We ran HSE06 on KLi2As in R3m (on the lattice of KLi2P) and found that its calculated energy band gap is 0.82 eV.
In the lab, AlSb (F-43m) shows a band gap of 1.58 eV (indirect). When hexagonal AlSb in P63/mmc is calculated with HSEsol, the calculated energy band gap is 0.00 eV.
When orthorhombic Sc3Sb2Te in Immm is calculated with LDA, the calculated energy band gap is 0.00 eV.
We ran DD-RSH-CAM+SOC on MgZn3S3Se in Cm and found that its calculated energy band gap is 3.79 eV.